HfZrCoP (space group Pm) by MACE-MPA-0 (machine-learned potential) => E$_f$ -0.9 eV/atom
Au$_2$GeO$_2$ (space group C2/c) by MACE-MPA-0 (machine-learned potential) => E$_f$ -0.5 eV/atom